Simulation summary

GW (G0W0@PBE) predicts that tetragonal BSnN2Cl (I-4m2) has a calculated band-gap energy of 2.04 eV.
PBEsol predicts that tetragonal Ni2FeMn (I-4m2) (uniaxial strain ε = +1.5% along [100]) (remark: not the ground state; doubtful: the cells may be in different spin or electronic states, so their differences needn't come from the stated change) has a magnetic moment per atom of 1.76 μB per atom.
PBEsol predicts that hexagonal ZnTe (P6422) (+0.75% equibiaxial strain in (0001)) has an E_strain of 0.660 meV/atom and an avg. in-plane stress (+ = tension) of 0.641 GPa.
PBEsol predicts that a sheet of ZnSnO2 (remark: doubtful) has a conduction band minimum below the vacuum level of 3.09 eV.
PBEsol predicts that tetragonal Mn2CdO4 (I41/a) (in the MgMn2O4 lattice) has a magnetic moment per atom of 1.13 μB per atom.
PET-OMat-S+D3(BJ) (machine-learned potential) gives monoclinic CdSCl (P21/m) a lowest q = 0 optical phonon frequency ν_opt (minus sign if imaginary) of 53.53 1/cm.
PBE predicts that monoclinic NiPtFe2 (P2/m) (-1.5% equibiaxial strain in (001)) has an average volume per atom of 12.5 Å^3/atom.
optB88-vdW gives orthorhombic ordered AlAs0.5P0.5 (Imm2) (remark: doubtful) an average band velocity magnitude at EF of 8.916 10⁵ m/s.